{"formula": "4H-SiC", "sg": "P63mc", "case": "Gd on C's site, 4H polytype, quasi-cubic (k) C site, charge +2, 1 unpaired electron, Gd relaxed off the site, no free-carrier scattering, 1e20 defects/cm³, averaged over directions", "xc": "r²SCAN + T-matrix and Boltzmann transport", "remark": "this method missed its lab check on dopants that give free carriers; the defect's scattering is probably a little low; leaves out scattering by the defect's spin or reorientation; may not be converged in the phonon mesh", "lattice thermal conductivity at 300 K (with only the defect's force-constant change) [W/(m K)]": 138}
{"formula": "ZnInGaO4", "sg": "R3m", "case": "Ag on Ga's site, ordered model, neutral, 1e20 defects/cm³, averaged over directions", "xc": "r²SCAN + T-matrix and Boltzmann transport", "remark": "this method missed its lab check; the real, disordered material conducts heat much less well", "lattice thermal conductivity at 300 K (with only the defect's mass change) [W/(m K)]": 23.4, "lattice thermal conductivity at 300 K (with only the defect's force-constant change) [W/(m K)]": 20.2}
{"formula": "InAs", "case": "Pb_In, defect charge +1, concentration 1e20 cm⁻³, carrier-phonon scattering not included", "xc": "HSE06 (partly with r²SCAN force constants) + T-matrix and Boltzmann transport", "remark": "the same calculation in r2SCAN missed its lab check on dopants that give free carriers; the defect's scattering is probably a little low", "lattice thermal conductivity at 300 K (with only the defect's force-constant change) [W/(m K)]": 25.6}
{"formula": "MgO", "case": "Cu_Mg, electrically neutral, paramagnetic with 1 unpaired e⁻", "xc": "HSE06 (partly with r²SCAN force constants) + T-matrix and Boltzmann transport", "remark": "the same calculation in r2SCAN missed its lab check; leaves out scattering by the defect's spin or reorientation; from a small supercell, whose images affect the defect strongly", "lattice thermal conductivity at 300 K (1e17 defects/cm³) [W/(m K)]": 54.8, "lattice thermal conductivity at 300 K (1e18 defects/cm³) [W/(m K)]": 54.6, "lattice thermal conductivity at 300 K (1e19 defects/cm³) [W/(m K)]": 52.6, "lattice thermal conductivity at 300 K (1e20 defects/cm³) [W/(m K)]": 41.9, "lattice thermal conductivity at 300 K (1e21 defects/cm³) [W/(m K)]": 21.2}
{"formula": "alpha-Al2O3", "sg": "R-3c", "case": "Zr on Al's site, neutral, 1 unpaired electron, averaged over directions", "xc": "HSE06 (partly with r²SCAN force constants) + T-matrix and Boltzmann transport", "remark": "the same calculation in r2SCAN missed its lab check; leaves out scattering by the defect's spin or reorientation", "lattice thermal conductivity at 300 K (1e17 defects/cm³) [W/(m K)]": 37.3, "lattice thermal conductivity at 300 K (1e18 defects/cm³) [W/(m K)]": 37.1, "lattice thermal conductivity at 300 K (1e19 defects/cm³) [W/(m K)]": 35.1, "lattice thermal conductivity at 300 K (1e20 defects/cm³) [W/(m K)]": 26.3, "lattice thermal conductivity at 300 K (1e21 defects/cm³) [W/(m K)]": 12.4}
{"formula": "beta-Ga2O3", "sg": "C2/m", "case": "As_i, 1 × 10²⁰ defects per cm³ in the +5 charge state, phonon-carrier scattering not included, axes chosen so that b < c < a", "xc": "PBEsol (partly with r²SCAN force constants) + T-matrix and Boltzmann transport", "remark": "the same calculation in r2SCAN missed its lab check on dopants that give free carriers; the defect's scattering is probably a little low", "lattice thermal conductivity at 300 K (along a) [W/(m K)]": 8.38, "lattice thermal conductivity at 300 K (along b) [W/(m K)]": 12.1, "lattice thermal conductivity at 300 K (perpendicular to a and b) [W/(m K)]": 10.5}
{"formula": "GaAs", "case": "Si_i, charge state q = 0", "xc": "r²SCAN + T-matrix and Boltzmann transport", "remark": "this method missed its lab check; its structure depends on the supercell's size", "lattice thermal conductivity at 300 K (1e17 defects/cm³) [W/(m K)]": 42.3, "lattice thermal conductivity at 300 K (1e18 defects/cm³) [W/(m K)]": 40.5, "lattice thermal conductivity at 300 K (1e19 defects/cm³) [W/(m K)]": 31.6, "lattice thermal conductivity at 300 K (1e20 defects/cm³) [W/(m K)]": 15.1, "lattice thermal conductivity at 300 K (1e21 defects/cm³) [W/(m K)]": 4.88}
{"formula": "beta-Si3N4", "case": "Sr_Si, q = -2, Sr relaxed off-site to a vacancy–interstitial-like geometry, no electron–phonon scattering, defect density 1e20 cm⁻³, isotropic average", "xc": "r²SCAN + T-matrix and Boltzmann transport", "remark": "this method missed its lab check on dopants that give free carriers; the defect's scattering is probably a little low; this method makes the pure crystal's conductivity far too high", "lattice thermal conductivity at 300 K (with only the defect's force-constant change) [W/(m K)]": 78.2}